At the r2SCAN+rVV10 with HSE06 band edges level, orthorhombic BaTiO3(100) covered by tetragonal BaCu2O2(001) shows a valence offset (film less substrate) of 1.10 eV and a conduction offset (film less substrate) of 0.168 eV.
According to r2SCAN+rVV10, cubic Pd(100)/tetragonal BaSrTi2O6(100) [perovskite (110)], fit 3 (remark: this method failed a lab check: work of separation) has a work of separation of 1.23 J/m².
Experimentally, Cu on GaSb has a Schottky barrier for electrons of 0.47 eV (300 K, n-type, highest reported value). According to r2SCAN with HSE06 band edges, Cu/GaSb(110) (remark: this method failed a lab check: a barrier's change between two contacts on one III–V crystal; this method failed a lab check: a barrier's change between two nitrides or other such compounds on Si or Ge) has an electron barrier of 0.347 eV and a hole barrier of 0.190 eV.
At the r2SCAN+rVV10 level, P21/m MoTe2(001) on P63/mmc Ru(0001) shows a work of separation of 1.81 J/m², a shortest distance across of 2.63 Å and a contact potential of -0.317 eV.